First-principles data

crystal	symmetry	system	theory	remark	magnetic moment [μB/atom]
NiCl2	P63mc	2D sheet, thickness of 2 layers	rVV10	-	0.67
KAgReBr6	P312	-	TM	-	0.33
TiVO3	P21/m	(100) surface, 9.1 Å film	PBEsol	-	0.09
MnGeSe4	P2/m	2D sheet, 1-layer-thick film	LDA	-	0.45
Cu3V2O8	-	(001) slab, roughly 12 Å in thickness, outermost O sites occupied by S	PBEsol	-	0.08
IrFe4Ru4	I4/mmm	-	PBEsol	-	0.57
TlNiO3	Pnma	(001) facet, 7.8 Å slab	r2SCAN	-	0.20
CoPt2	I4/mmm	(100) facet, 5.4 Å slab	r2SCAN+rVV10	-	0.97
Fe3Al4	I4/mmm	(100) surface, 4.5 Å film	PBEsol	-	0.89
CoNi3Pt4	P1	-	HSE06	-	0.82
GdYCuO4	Cmcm	-	PBEsol+SOC	-	0.99
CoAg2Cu2	I4/mmm	-	GAM	-	0.35
V2CrRh5	Amm2	-	optB86b-vdW	not the ground state	0.26
rhombohedral V2O3	-	(10-11) facet, 6.0 Å slab	PBEsol	-	0.80
FrCrSe2	R3m	(11-20) facet, 3.9 Å slab	r2SCAN+SOC	-	0.75
NiV2O6	C2/c	(001) facet, 10.6 Å slab	mBEEF	-	0.22
FeCoPt	P-6m2	(11-20) facet, 8.2 Å slab	AM05	-	1.70
Ti2RhNiSb2	R3m	(11-20) facet, 4.2 Å slab	PBEsol	-	0.17
CoCr2Se4	C2/m	(001) facet, 16.3 Å slab	HISS	-	1.00
CoNiCu3Al5	P4mm	(110) facet, 6.2 Å slab	r2SCAN	-	0.09
Y2MnSe2S2	Imma	-	r2SCAN	-	0.71
KNaPuCl6	Cm	-	PBEsol	-	0.44
Cs2OsCl6	Fm-3m	(110) facet, 10.8 Å slab	AM05	-	0.22
FeCoNi3	I4mm	-	TM	-	1.26
VMn2Co	Fm-3m	(110) surface, 8.0 Å film	LDA	doubtful	1.27
Sc2Ni2Zn	-	(010) slab, ca. 8 Å thick, in the ordered crystal's own setting, outermost Ni sites occupied by Pt	r2SCAN	-	0.08
MnFeSi	P-62m	(10-10) facet, 16.4 Å slab	PBEsol	-	1.41
Sr2GdO4	Pbam	-	OFR2	-	0.86
VTe4	P4/nbm	sheet, 2 layers	rVV10	-	0.23
CsVAsPS7	P1	-	r2SCAN	-	0.18
MnRu2As	Fm-3m	-	PBEsol	-	0.99
MnSbTe	P21/c	(001) surface, 11.8 Å film	r2SCAN	-	0.85